Relaxed structures from a DFT study of K on Al's site in Al2SbAs (P-4m2)

They can include metastable forms and reference structures, such as a clean host or a free molecule. Learned potentials proposed many of the starting structures, and made any amorphous part.

A periodic cell (Al47As24KSb24, charge -2), relaxed in r2SCAN+rVV10:
96
Lattice="0 8.3578 11.8363 8.3578 -12.5367 0 8.3578 12.5367 0" pbc="T T T"
Sb 8.359 -8.503 0.021
Sb 8.376 -4.175 0.018
Sb 8.376 0.017 0.015
Sb 8.356 -12.41 0.051
Al 8.362 -6.351 1.501
Al 8.365 10.515 1.517
Al 4.196 -2.073 1.578
Al 8.369 -2.081 1.6
Al 12.543 -2.075 1.573
Al 4.311 2.094 1.589
Al 8.415 2.111 1.583
Al 12.409 2.09 1.57
Al 4.19 6.258 1.57
Al 8.367 6.266 1.575
Al 12.543 6.259 1.563
K 0.369 2.092 2.495
As 6.274 -6.281 2.922
As 10.452 -6.258 2.924
As 6.394 2.094 2.92
As 6.277 6.269 2.945
As 10.456 6.261 2.945
As 10.458 10.441 2.933
As 6.273 10.464 2.933
As 6.277 -2.082 2.962
As 10.461 -2.078 2.961
As 10.404 2.095 2.971
As 14.259 2.089 3.037
As 3.064 2.093 3.621
Al 6.273 -4.199 4.297
Al 10.459 -4.184 4.306
Al 6.282 0.024 4.321
Al 10.461 0.009 4.336
Al 14.52 0.035 4.297
Al 14.523 4.149 4.284
Al 6.277 4.167 4.305
Al 10.459 4.181 4.324
Al 6.267 8.377 4.294
Al 10.462 8.36 4.298
Al 2.235 -0.073 4.399
Al 2.233 4.26 4.389
Sb 8.351 -8.375 5.81
Sb 8.352 12.56 5.822
Sb 8.364 -4.179 5.899
Sb 8.369 -0.01 5.926
Sb 8.363 4.189 5.909
Sb 4.19 8.368 5.916
Sb 8.364 8.361 5.889
Sb 12.547 8.351 5.912
Sb 4.271 -0.082 6.033
Sb 12.519 -0.033 5.978
Sb 12.519 4.216 5.956
Sb 4.273 4.27 6.016
Al 8.373 14.636 7.446
Al 8.367 -6.302 7.459
Al 8.369 -2.104 7.532
Al 4.208 2.103 7.502
Al 8.369 2.098 7.514
Al 12.541 2.101 7.504
Al 8.364 6.281 7.505
Al 12.529 6.281 7.535
Al 8.361 10.476 7.458
Al 4.242 6.329 7.585
Al 4.151 10.43 7.554
Al 12.606 10.383 7.595
As 2.096 6.264 8.848
As 6.294 14.632 8.84
As 10.449 14.642 8.831
As 6.314 -2.134 8.934
As 10.44 -2.113 8.91
As 6.281 2.098 8.883
As 10.464 2.1 8.868
As 6.321 6.312 8.927
As 10.437 6.281 8.879
As 14.642 6.255 8.851
As 10.44 10.449 8.854
As 6.287 10.458 8.861
Al 2.091 4.184 10.214
Al 6.298 4.186 10.246
Al 10.447 4.182 10.234
Al 14.649 4.175 10.218
Al 10.436 8.363 10.23
Al 6.266 12.553 10.22
Al 10.458 12.56 10.197
Al 6.336 0.004 10.262
Al 10.379 0.017 10.253
Al 2.002 8.319 10.269
Al 14.708 8.306 10.284
Al 6.285 8.395 10.271
Sb 4.186 4.188 11.814
Sb 12.553 4.181 11.815
Sb 4.161 8.372 11.811
Sb 12.535 8.36 11.797
Sb 4.17 12.528 11.802
Sb 8.372 12.541 11.8
Sb 12.536 12.533 11.793
Sb 8.372 16.718 11.83

A periodic cell (Al47As24KSb24, atomic moments summing to 1 μB), relaxed in r2SCAN+rVV10:
96
Lattice="0 8.3578 11.8363 8.3578 -12.5367 0 8.3578 12.5367 0" pbc="T T T"
Sb 8.358 -12.31 0
Sb 8.373 -4.266 0.043
Sb 8.365 -0.009 0.029
Sb 8.368 8.46 0.02
Al 8.36 -6.434 1.583
Al 4.204 -2.076 1.592
Al 8.371 -2.126 1.608
Al 12.538 -2.074 1.583
Al 4.377 2.095 1.554
Al 8.379 2.11 1.588
Al 12.365 2.096 1.552
Al 4.201 6.268 1.583
Al 8.369 6.317 1.582
Al 12.534 6.266 1.576
Al 8.362 10.61 1.589
K 8.506 -10.431 2.644
As 6.259 -6.295 2.946
As 10.469 -6.281 2.946
As 6.28 -2.093 2.97
As 10.461 -2.087 2.965
As 6.378 2.098 2.98
As 10.373 2.1 2.98
As 6.283 6.281 2.952
As 10.452 6.273 2.951
As 6.265 10.479 2.952
As 10.469 10.467 2.95
As 14.066 2.098 3.204
As 2.888 2.099 3.448
Al 6.274 -4.199 4.312
Al 10.457 -4.184 4.315
Al 6.303 -0.001 4.333
Al 10.455 0.006 4.33
Al 6.3 4.196 4.326
Al 10.449 4.19 4.33
Al 6.278 8.377 4.307
Al 10.45 8.363 4.309
Al 2.228 -0.074 4.422
Al 14.505 0.002 4.355
Al 14.499 4.192 4.358
Al 2.231 4.271 4.431
Sb 8.351 -8.374 5.848
Sb 8.355 12.577 5.85
Sb 8.366 -4.183 5.904
Sb 8.38 -0.005 5.937
Sb 8.371 4.189 5.935
Sb 4.194 8.352 5.911
Sb 8.363 8.366 5.908
Sb 12.537 8.352 5.908
Sb 4.279 -0.038 6.026
Sb 12.491 -0.027 6.005
Sb 4.288 4.233 6.03
Sb 12.482 4.222 6.007
Al 8.359 -6.281 7.484
Al 8.367 -2.104 7.518
Al 8.368 2.092 7.529
Al 12.535 2.098 7.544
Al 8.364 6.282 7.522
Al 4.174 10.411 7.547
Al 8.358 10.476 7.475
Al 8.37 14.643 7.489
Al 4.208 2.099 7.557
Al 4.227 6.323 7.586
Al 12.51 6.308 7.569
Al 12.559 10.395 7.562
As 6.285 -2.118 8.884
As 10.452 -2.116 8.879
As 6.291 2.089 8.913
As 10.448 2.085 8.903
As 2.088 6.276 8.867
As 6.312 6.289 8.928
As 10.422 6.281 8.914
As 14.637 6.275 8.873
As 6.289 10.458 8.874
As 10.431 10.459 8.865
As 6.292 14.648 8.87
As 10.445 14.653 8.866
Al 6.284 -0.029 10.241
Al 10.431 -0.027 10.239
Al 2.088 4.202 10.241
Al 14.646 4.197 10.243
Al 10.428 8.372 10.246
Al 6.28 12.557 10.225
Al 10.442 12.56 10.216
Al 6.294 4.178 10.269
Al 10.444 4.172 10.261
Al 2.057 8.356 10.251
Al 6.292 8.38 10.261
Al 14.657 8.354 10.255
Sb 8.357 -0.229 11.814
Sb 4.183 4.19 11.832
Sb 12.551 4.186 11.833
Sb 4.179 8.359 11.821
Sb 12.532 8.36 11.81
Sb 4.189 12.544 11.815
Sb 12.526 12.544 11.805
Sb 8.365 12.568 11.826

A periodic cell (Al47As24KSb24, charge +2), relaxed in r2SCAN+rVV10:
96
Lattice="0 8.3578 11.8363 8.3578 -12.5367 0 8.3578 12.5367 0" pbc="T T T"
Sb 8.403 -12.316 0.009
Sb 4.169 -4.237 0.001
Sb 12.575 -0.032 0.014
Sb 4.198 4.126 0.024
Sb 12.595 4.066 0.122
Al 8.431 10.528 1.441
Al 8.324 -2.222 1.609
Al 4.164 -2.124 1.561
Al 12.525 -2.142 1.557
Al 4.109 2.037 1.64
Al 8.188 2.027 1.556
Al 4.183 6.233 1.582
Al 12.513 6.226 1.616
Al 8.353 6.251 1.575
Al 12.279 1.94 1.719
K 7.524 -9.794 1.795
Al 8.368 -6.273 1.921
As 6.32 10.267 2.818
As 6.247 -2.196 2.945
As 10.429 -2.162 2.918
As 2.03 2.08 2.862
As 6.268 6.194 2.939
As 10.44 10.448 2.916
As 6.192 2.024 2.963
As 10.192 2.082 2.958
As 10.426 6.272 2.961
As 6.197 -6.387 3.075
As 10.515 -6.288 3.058
As 13.829 1.776 3.709
Al 2.127 0.049 4.219
Al 10.314 -0.036 4.224
Al 6.249 -0.071 4.299
Al 2.117 4.047 4.293
Al 6.214 4.118 4.307
Al 10.343 4.185 4.306
Al 6.314 8.266 4.289
Al 10.44 8.381 4.305
Al 6.472 12.17 4.293
Al 6.249 -4.23 4.393
Al 10.442 -4.181 4.372
Al 14.48 4.135 4.617
Sb 12.523 0.203 5.668
Sb 8.328 -0.053 5.915
Sb 4.16 -0.029 5.888
Sb 4.148 4.223 5.918
Sb 8.283 4.18 5.915
Sb 8.368 8.328 5.92
Sb 4.22 8.405 5.89
Sb 12.506 8.383 5.942
Sb 8.454 12.489 5.94
Sb 8.385 16.656 5.924
Sb 8.356 -4.217 5.953
Sb 12.341 4.299 6.021
Al 4.118 2.088 7.431
Al 8.347 -6.314 7.53
Al 8.354 -2.108 7.525
Al 8.328 2.07 7.458
Al 12.564 2.16 7.49
Al 4.163 6.297 7.517
Al 8.337 6.255 7.52
Al 4.257 10.438 7.533
Al 8.427 10.404 7.531
Al 12.565 10.469 7.539
Al 8.364 14.583 7.537
Al 12.476 6.358 7.599
As 10.478 -2.042 8.838
As 6.192 2.09 8.773
As 10.474 2.098 8.759
As 6.295 -2.09 8.919
As 2.09 6.252 8.87
As 6.248 6.268 8.866
As 10.39 6.278 8.928
As 14.598 6.266 8.87
As 10.489 10.409 8.922
As 6.319 10.466 8.873
As 6.263 14.615 8.861
As 10.462 14.56 8.892
Al 6.209 0.052 10.188
Al 10.587 0.069 10.152
Al 2.096 4.139 10.215
Al 6.173 4.144 10.159
Al 10.503 4.141 10.171
Al 14.628 4.178 10.217
Al 2.078 8.338 10.241
Al 6.237 8.338 10.229
Al 6.269 12.549 10.243
Al 10.454 8.337 10.297
Al 14.716 8.329 10.272
Al 10.494 12.479 10.289
Sb 8.424 0.768 11.503
Sb 8.332 3.928 11.686
Sb 12.537 4.125 11.813
Sb 8.324 8.236 11.827
Sb 4.173 8.341 11.825
Sb 8.36 12.497 11.823
Sb 8.365 16.696 11.797

A periodic cell (Al47As24KSb24, charge -1, atomic moments summing to 0.5 μB), relaxed in r2SCAN+rVV10:
96
Lattice="0 8.3578 11.8363 8.3578 -12.5367 0 8.3578 12.5367 0" pbc="T T T"
Sb 8.355 -12.368 0.049
Sb 8.349 -8.518 0.002
Sb 4.179 -4.167 0.013
Sb 8.368 -4.206 0.048
Sb 12.545 -4.172 0.011
Sb 4.167 0.008 0.001
Sb 8.371 0.006 0.047
Sb 8.362 4.195 -0.001
Sb 8.365 8.4 0.027
Al 8.351 -6.383 1.55
Al 4.19 -2.072 1.609
Al 8.361 -2.097 1.63
Al 12.533 -2.071 1.601
Al 4.342 2.094 1.595
Al 8.402 2.11 1.609
Al 12.383 2.092 1.575
Al 4.186 6.261 1.595
Al 8.361 6.287 1.6
Al 12.536 6.26 1.59
Al 8.354 10.559 1.563
K 0.283 2.134 2.547
As 6.266 -6.288 2.952
As 10.451 -6.276 2.95
As 6.27 -2.089 2.986
As 10.457 -2.085 2.985
As 6.388 2.096 2.976
As 10.394 2.097 3.004
As 6.273 6.275 2.965
As 10.452 6.27 2.964
As 6.266 10.473 2.96
As 10.453 10.457 2.961
As 14.185 2.095 3.114
As 2.981 2.095 3.566
Al 6.266 -4.199 4.326
Al 10.453 -4.188 4.33
Al 14.521 0.024 4.337
Al 6.293 4.187 4.337
Al 10.456 4.193 4.347
Al 14.52 4.169 4.334
Al 6.268 8.378 4.317
Al 10.45 8.364 4.324
Al 2.227 -0.073 4.433
Al 6.29 0.009 4.351
Al 10.456 0.003 4.359
Al 2.235 4.269 4.437
Sb 8.351 -8.367 5.853
Sb 8.359 -4.183 5.919
Sb 8.371 4.195 5.945
Sb 12.535 8.347 5.93
Sb 4.189 8.361 5.931
Sb 8.357 8.368 5.917
Sb 8.351 12.563 5.86
Sb 8.37 -0.01 5.957
Sb 12.511 -0.027 6.006
Sb 12.505 4.217 5.996
Sb 4.285 4.261 6.045
Sb 4.273 -0.062 6.053
Al 8.36 -6.285 7.497
Al 8.364 -2.109 7.546
Al 4.198 2.106 7.545
Al 8.363 2.097 7.539
Al 12.537 2.101 7.542
Al 8.361 6.288 7.535
Al 8.356 10.473 7.492
Al 8.363 14.639 7.489
Al 4.233 6.334 7.611
Al 12.517 6.29 7.571
Al 4.16 10.423 7.567
Al 12.577 10.383 7.599
As 6.295 -2.125 8.93
As 10.443 -2.111 8.913
As 6.276 2.099 8.908
As 10.455 2.098 8.899
As 2.092 6.271 8.878
As 10.428 6.282 8.915
As 14.636 6.264 8.882
As 6.282 10.458 8.886
As 10.434 10.452 8.88
As 6.287 14.639 8.879
As 10.439 14.648 8.867
As 6.314 6.303 8.951
Al 2.087 4.194 10.249
Al 6.267 12.551 10.246
Al 10.442 12.56 10.227
Al 6.3 -0.003 10.263
Al 10.398 0.003 10.257
Al 6.287 4.183 10.277
Al 10.443 4.181 10.267
Al 14.641 4.188 10.253
Al 2.024 8.339 10.281
Al 14.687 8.33 10.289
Al 6.29 8.393 10.291
Al 10.431 8.368 10.261
Sb 12.535 8.359 11.821
Sb 4.168 12.534 11.829
Sb 12.523 12.539 11.816

A periodic cell (Al47As24KSb24, charge -2), relaxed in r2SCAN+rVV10:
96
Lattice="0 8.3578 11.8363 8.3578 -12.5367 0 8.3578 12.5367 0" pbc="T T T"
Sb 8.371 -8.475 0.014
Sb 4.161 -4.168 0.003
Sb 8.341 -4.159 0.038
Sb 12.531 -4.163 0.002
Sb 8.335 0.022 0.034
Sb 8.343 8.361 0.019
Sb 8.349 -12.404 0.069
Al 8.361 -6.341 1.51
Al 8.362 10.521 1.53
Al 4.175 -2.067 1.593
Al 8.354 -2.068 1.621
Al 12.533 -2.066 1.595
Al 4.303 2.098 1.593
Al 8.294 2.115 1.604
Al 12.393 2.097 1.608
Al 4.169 6.263 1.58
Al 8.351 6.266 1.594
Al 12.531 6.265 1.586
K 16.332 2.136 2.465
As 6.27 -6.257 2.939
As 10.438 -6.278 2.942
As 10.312 2.098 2.946
As 6.256 -2.075 2.979
As 10.446 -2.077 2.979
As 2.442 2.099 3.048
As 6.306 2.101 2.997
As 6.256 6.271 2.96
As 10.44 6.272 2.963
As 6.27 10.447 2.952
As 10.443 10.472 2.955
As 13.652 2.095 3.631
Al 6.26 -4.182 4.32
Al 10.44 -4.195 4.314
Al 2.192 0.049 4.314
Al 10.433 0.026 4.339
Al 2.184 4.153 4.305
Al 6.252 4.191 4.341
Al 10.425 4.172 4.322
Al 6.253 8.365 4.317
Al 10.448 8.381 4.311
Al 14.489 -0.067 4.41
Al 6.262 0.011 4.354
Al 14.478 4.263 4.406
Sb 8.356 -8.363 5.84
Sb 8.35 -4.172 5.922
Sb 8.345 4.2 5.935
Sb 4.166 8.356 5.929
Sb 8.352 8.373 5.911
Sb 12.526 8.377 5.931
Sb 8.364 12.563 5.851
Sb 12.448 -0.079 6.046
Sb 4.199 -0.022 5.991
Sb 8.35 -0.002 5.955
Sb 4.192 4.219 5.973
Sb 12.435 4.287 6.028
Al 8.35 -6.291 7.483
Al 4.177 2.106 7.521
Al 8.355 2.107 7.532
Al 12.519 2.113 7.505
Al 8.345 6.291 7.524
Al 8.355 10.482 7.485
Al 8.348 14.641 7.473
Al 8.349 -2.099 7.551
Al 4.186 6.288 7.552
Al 12.471 6.343 7.604
Al 4.112 10.384 7.609
Al 12.57 10.436 7.567
As 6.277 -2.107 8.93
As 6.254 2.113 8.884
As 10.45 2.114 8.888
As 2.075 6.262 8.874
As 6.273 6.291 8.903
As 10.385 6.315 8.947
As 14.614 6.265 8.866
As 6.271 10.453 8.878
As 10.433 10.461 8.879
As 6.265 14.644 8.853
As 10.428 14.632 8.869
As 10.404 -2.126 8.953
Al 2.066 4.181 10.239
Al 14.624 4.186 10.233
Al 6.26 12.561 10.222
Al 10.453 12.551 10.245
Al 6.342 0.027 10.261
Al 10.392 0.02 10.26
Al 6.267 4.191 10.255
Al 10.422 4.191 10.263
Al 1.999 8.315 10.302
Al 14.71 8.319 10.28
Al 6.268 8.371 10.256
Al 10.424 8.399 10.286
Sb 4.163 8.373 11.827
Sb 12.555 8.377 11.827
Sb 4.175 12.537 11.815
Sb 8.345 12.547 11.826
Sb 12.558 12.533 11.824

A periodic cell (Al47As24KSb24, charge -2), relaxed in r2SCAN+rVV10:
96
Lattice="0 8.3578 11.8363 8.3578 -12.5367 0 8.3578 12.5367 0" pbc="T T T"
Sb 8.368 -8.505 0.044
Sb 8.364 -4.173 0.039
Sb 8.362 0.015 0.03
Sb 8.365 8.359 0.016
Sb 8.354 -12.396 0.083
Al 8.366 -6.354 1.515
Al 8.373 10.519 1.531
Al 4.192 -2.073 1.588
Al 8.369 -2.076 1.615
Al 12.548 -2.075 1.588
Al 4.321 2.094 1.571
Al 8.376 2.112 1.594
Al 12.394 2.091 1.566
Al 4.186 6.26 1.58
Al 8.366 6.261 1.587
Al 12.546 6.26 1.578
K 8.45 -10.431 2.564
As 6.276 -6.272 2.939
As 10.451 -6.265 2.939
As 6.367 2.095 2.946
As 6.279 10.453 2.95
As 6.271 -2.081 2.974
As 10.463 -2.081 2.971
As 10.371 2.093 2.962
As 6.273 6.267 2.957
As 10.456 6.265 2.955
As 10.458 10.446 2.952
As 14.002 2.087 3.283
As 2.871 2.095 3.434
Al 6.271 -4.192 4.315
Al 10.459 -4.188 4.318
Al 6.276 0.02 4.332
Al 10.453 0.014 4.335
Al 6.268 4.17 4.317
Al 10.45 4.173 4.322
Al 14.5 4.197 4.344
Al 6.265 8.367 4.312
Al 10.466 8.362 4.314
Al 2.228 -0.039 4.38
Al 14.505 -0.018 4.357
Al 2.222 4.229 4.373
Sb 8.354 -8.365 5.832
Sb 8.36 12.554 5.845
Sb 8.363 -4.179 5.915
Sb 8.363 -0.006 5.94
Sb 8.358 4.19 5.92
Sb 4.186 8.363 5.934
Sb 8.364 8.368 5.906
Sb 12.546 8.359 5.934
Sb 4.251 -0.066 6.026
Sb 12.486 -0.053 6.014
Sb 12.481 4.243 5.994
Sb 4.249 4.253 6.011
Al 8.365 -6.295 7.479
Al 8.365 -2.102 7.539
Al 4.2 2.099 7.513
Al 8.368 2.1 7.521
Al 12.537 2.104 7.513
Al 8.365 6.282 7.512
Al 8.366 10.474 7.481
Al 8.368 14.637 7.465
Al 4.231 6.315 7.588
Al 12.509 6.304 7.574
Al 4.132 10.41 7.587
Al 12.604 10.401 7.596
As 6.311 -2.122 8.943
As 10.422 -2.121 8.939
As 6.276 2.1 8.887
As 10.458 2.106 8.882
As 2.091 6.259 8.868
As 6.317 6.299 8.926
As 10.417 6.292 8.915
As 14.636 6.26 8.867
As 10.446 10.449 8.872
As 6.282 10.451 8.873
As 6.288 14.636 8.854
As 10.445 14.635 8.855
Al 2.086 4.179 10.232
Al 14.645 4.179 10.232
Al 6.269 12.553 10.223
Al 10.458 12.552 10.221
Al 6.352 0.012 10.272
Al 10.378 0.017 10.263
Al 6.29 4.182 10.256
Al 10.44 4.182 10.254
Al 1.99 8.312 10.289
Al 14.722 8.312 10.291
Al 6.287 8.38 10.268
Al 10.432 8.373 10.259
Sb 4.18 4.187 11.833
Sb 12.548 4.184 11.832
Sb 4.16 8.363 11.811
Sb 12.55 8.36 11.81
Sb 4.173 12.539 11.806
Sb 8.364 12.545 11.813
Sb 12.551 12.538 11.806

A periodic cell (Al23As12KSb12, charge -2), relaxed in r2SCAN+rVV10 with forces of up to 0.10 eV/Å left:
48
Lattice="-4.1789 -8.3578 -5.9181 4.1789 -8.3578 5.9181 -8.3578 4.1789 5.9181" pbc="T T T"
As -2.245 -10.44 -3.028
As -6.539 -6.384 -2.868
Al -2.182 -12.578 -1.684
Al -6.371 -8.398 -1.552
Al -2.051 -8.417 -1.591
Al -6.404 -4.327 -1.567
Al -2.008 -4.311 -1.601
Sb -4.179 -4.207 -0.101
Sb -0.073 -16.445 -0.021
Sb -4.19 -8.397 -0.037
Sb 0.01 -8.218 0.045
Sb -8.41 -4.247 0.097
Sb -0.01 -4.031 0.061
Al -4.088 -6.264 1.5
Al -0.092 -1.833 1.506
K -0.05 -13.645 1.58
Al -4.196 -10.492 1.555
Al -0.036 -10.334 1.583
Al 0.018 -6.135 1.608
Al -4.172 -2.148 1.564
Al -8.369 -6.325 1.742
Al -8.285 -2.165 1.694
As 2.034 -10.566 2.939
As -6.113 -6.305 2.887
As -6.247 -10.567 2.963
As -2.128 -10.547 2.952
As 2.066 -6.354 2.964
As -2.067 -6.301 2.955
As -10.257 -2.192 3.044
As -6.186 -2.146 2.997
As -2.121 -2.111 2.957
Al -6.194 -8.436 4.244
Al 2.098 -8.467 4.308
Al -2.109 -8.428 4.299
Al -6.254 -4.26 4.328
Al -2.096 -4.21 4.313
Al -6.346 -12.64 4.388
Al -6.277 -0.056 4.381
Sb -8.364 -7.418 5.172
Sb -4.176 -8.465 5.94
Sb -0.023 -8.409 5.894
Sb -0.018 -4.269 5.932
Sb -4.174 -4.241 5.943
Sb -4.211 -0.058 6.037
Al -4.242 -6.353 7.51
Al -0.127 -6.355 7.564
Al -4.193 -2.168 7.567
As -2.194 -6.355 8.903

A periodic cell (Al23As12KSb12, atomic moments summing to 1 μB), relaxed in r2SCAN+rVV10 with forces of up to 0.10 eV/Å left:
48
Lattice="-4.1789 -8.3578 -5.9181 4.1789 -8.3578 5.9181 -8.3578 4.1789 5.9181" pbc="T T T"
As -7.033 -6.407 -2.413
Al -2.096 -12.549 -1.74
Al -1.977 -8.318 -1.662
Al -6.25 -8.561 -1.555
Al -1.973 -4.231 -1.622
Al -6.412 -4.167 -1.436
Sb -4.091 -8.393 -0.063
Sb -4.133 -4.213 -0.091
Sb -0.016 -16.461 0.005
Sb -8.486 -4.111 0.093
Al -4.132 -10.5 1.52
Al -4.1 -6.283 1.511
Al 0.053 -6.272 1.538
Al -4.096 -2.137 1.548
Al 0.061 -1.923 1.489
Al 0.035 -10.489 1.578
Al -8.329 -6.256 1.591
Al -8.245 -2.035 1.649
K -0.426 -14.037 2.13
As -2.074 -10.557 2.925
As -6.209 -10.489 2.876
As -6.17 -6.25 2.859
As -2.023 -6.343 2.905
As -10.438 -6.233 2.906
As -2.002 -2.178 2.9
As -6.138 -2.097 2.934
As -10.208 -2.081 2.987
Al -6.096 -8.37 4.152
Al -6.347 -12.529 4.318
Al -2.029 -8.427 4.278
Al 2.163 -8.4 4.297
Al -1.999 -4.264 4.274
Al -6.198 -4.191 4.269
Al -6.272 -0.013 4.289
Sb -8.259 -8.094 5.529
Sb -4.116 -8.374 5.872
Sb 0.051 -8.404 5.883
Sb 0.088 -4.269 5.904
Sb -8.287 -4.222 5.895
Sb -4.109 -4.181 5.856
Sb -4.199 -0.004 5.925
Sb -8.308 0.061 5.95
Al -4.254 -6.268 7.444
Al -0.219 -6.349 7.505
Al -4.152 -2.126 7.493
As -6.246 -2.14 8.828
As -6.278 -6.317 8.857
As -2.25 -6.274 8.869

A periodic cell (Al47As24KSb24, atomic moments summing to 1 μB), relaxed in r2SCAN+rVV10:
96
Lattice="0 8.3578 11.8363 8.3578 -12.5367 0 8.3578 12.5367 0" pbc="T T T"
Sb 4.158 -4.179 0.003
Sb 12.525 -4.177 0.007
Sb 8.322 0.025 0.026
Sb 12.529 0.005 0.001
Sb 12.544 4.152 0.027
Sb 8.337 8.43 0.007
Sb 8.318 -12.279 0.068
Al 8.362 10.599 1.534
Al 8.372 -6.274 1.587
Al 4.159 -2.077 1.587
Al 8.332 -2.076 1.61
Al 12.512 -2.081 1.595
Al 4.245 2.072 1.619
Al 8.272 2.122 1.601
Al 12.304 2.059 1.616
Al 4.165 6.253 1.573
Al 8.337 6.304 1.572
Al 12.512 6.262 1.588
K 7.916 -9.831 2.177
As 6.256 -6.322 2.948
As 6.253 6.253 2.944
As 10.418 6.279 2.947
As 6.265 10.421 2.927
As 10.428 10.478 2.948
As 10.443 -6.304 2.962
As 6.242 -2.105 2.967
As 10.424 -2.101 2.962
As 2.298 2.081 2.987
As 6.273 2.085 2.992
As 10.277 2.091 2.993
As 13.817 2.022 3.531
Al 6.255 -4.206 4.318
Al 10.428 -4.201 4.317
Al 2.154 0.048 4.295
Al 6.241 -0.012 4.336
Al 10.396 -0.014 4.327
Al 2.172 4.112 4.315
Al 6.228 4.178 4.332
Al 10.366 4.198 4.316
Al 6.264 8.338 4.301
Al 10.419 8.383 4.298
Al 6.223 12.393 4.403
Al 14.466 4.251 4.5
Sb 8.36 -8.38 5.872
Sb 8.341 -4.192 5.913
Sb 8.327 -0.015 5.938
Sb 8.305 4.192 5.939
Sb 4.173 8.357 5.9
Sb 8.34 8.364 5.914
Sb 12.505 8.362 5.896
Sb 8.382 12.552 5.885
Sb 4.169 -0.012 5.958
Sb 12.463 -0.021 5.967
Sb 4.172 4.232 5.975
Sb 12.374 4.261 6.019
Al 8.339 -6.287 7.498
Al 8.335 -2.107 7.52
Al 4.148 2.108 7.494
Al 8.34 2.087 7.512
Al 12.55 2.115 7.505
Al 8.329 6.286 7.525
Al 4.161 10.4 7.536
Al 12.529 10.433 7.512
Al 8.357 10.463 7.494
Al 8.351 14.626 7.503
Al 4.168 6.308 7.556
Al 12.47 6.346 7.582
As 10.463 2.12 8.836
As 6.24 -2.132 8.873
As 10.435 -2.14 8.867
As 6.224 2.11 8.852
As 2.06 6.28 8.888
As 6.256 6.289 8.903
As 10.385 6.295 8.928
As 14.598 6.27 8.865
As 10.433 10.441 8.878
As 6.269 10.454 8.866
As 6.269 14.642 8.868
As 10.432 14.627 8.884
Al 10.568 -0.009 10.122
Al 6.199 -0.016 10.157
Al 2.066 4.187 10.241
Al 6.239 4.18 10.239
Al 10.444 4.176 10.246
Al 14.614 4.193 10.236
Al 6.265 12.55 10.22
Al 10.454 12.53 10.238
Al 2 8.349 10.303
Al 14.674 8.334 10.272
Al 6.248 8.373 10.25
Al 10.412 8.377 10.276
Sb 8.405 0.259 11.499
Sb 8.337 4.189 11.833
Sb 4.154 8.364 11.825
Sb 4.197 12.512 11.831
Sb 8.352 12.561 11.818

A periodic cell (Al23As12KSb12, atomic moments summing to 1 μB), relaxed in r2SCAN+rVV10:
48
Lattice="-4.1789 -8.3578 -5.9181 4.1789 -8.3578 5.9181 -8.3578 4.1789 5.9181" pbc="T T T"
As -6.466 -6.217 -2.823
Al -2.157 -12.487 -1.712
Al -6.3 -8.279 -1.567
Al -2.054 -8.259 -1.635
Al -6.315 -4.173 -1.553
Al -2.067 -4.241 -1.636
Sb -4.146 -12.546 -0.002
Sb -8.365 -8.36 0.041
Sb -4.151 -8.329 -0.036
Sb -4.151 -4.151 -0.042
Sb -8.366 -4.107 0.061
K -0.222 -14.88 0.99
Al -4.16 -10.421 1.546
Al -4.123 -6.233 1.535
Al -0.069 -10.464 1.638
Al 0.012 -6.301 1.594
Al -8.34 -6.243 1.572
Al -4.133 -2.092 1.578
Al -8.32 -2.055 1.686
Al -0.006 -2.125 1.666
As -6.252 -10.454 2.916
As -10.444 -6.187 2.919
As -6.204 -6.226 2.888
As -10.384 -2.063 2.922
As -2.126 -10.444 2.986
As -2.065 -6.249 2.953
As -6.194 -2.087 2.961
As -2.084 -2.036 2.993
Al -6.103 -12.584 4.191
Al 2.018 -8.452 4.168
Al -6.129 -8.333 4.208
Al -2.048 -8.334 4.316
Al -6.231 -4.177 4.305
Al -2.052 -4.156 4.313
Al -6.236 -0.002 4.313
Sb -8.304 3.416 5.367
Sb -8.322 -7.918 5.546
Sb -4.133 -8.384 5.907
Sb 0.065 -8.36 5.9
Sb -8.336 -4.207 5.908
Sb -4.151 -4.175 5.905
Sb -8.344 -0.028 5.92
Al -4.202 -6.281 7.46
Al 0.012 -6.288 7.517
Al -4.177 -2.099 7.5
As -6.316 -6.364 8.776
As -2.087 -6.332 8.774
As -6.248 -2.106 8.867
